Computed values

| Crystal | Space group | Case | Theory | Result |
|---|---|---|---|---|
| orthorhombic Ta$_5$AlSi$_2$ | Fmmm | indium substituting for aluminum, 1/4 substitution | hybrid DFT (HSE06) | ΔE$_{sub}$ 1.4 eV |
| CdGeBr4 | C2/m | sheet, 1 layer | hybrid DFT (HSE06) | theoretical band gap 3.7 eV |